DFT results

Formula; System; Functional; Remark; Lower bound of the common logarithm of the ratio of the uptake rate on Mo(110) to that on H-terminated SiC at 250 °C; Lower bound of the common logarithm of the ratio of the uptake rate on Mo(110) to that on H-terminated SiC at 400 °C; Lower bound of the common logarithm of the ratio of the uptake rate on Mo(110) to that on H-terminated SiC at 550 °C; Upper estimate of the decadic logarithm of the uptake-rate ratio of Mo(110) to H-terminated SiC at 250 °C; Upper estimate of the decadic logarithm of the uptake-rate ratio of Mo(110) to H-terminated SiC at 400 °C; Upper estimate of the decadic logarithm of the uptake-rate ratio of Mo(110) to H-terminated SiC at 550 °C
bare Mo(110) versus 4H-SiC(0001), with one H on each top Si atom; initial uptake of MoCl5 with no inhibitor, at 10 Pa precursor; transition-state theory on r2SCAN+rVV10 (no better than guessing on published processes); "this method missed its lab check on sticking probabilities; first steps on ideal surfaces, not a film's selectivity; the limits are for a further step that takes 1 s or no time; this approach missed its lab check on selectivity; uptake on H-terminated SiC is rough; uptake on Mo(110) may be too high"; 16.0; 13.4; 11.8; 20.3; 16.8; 14.5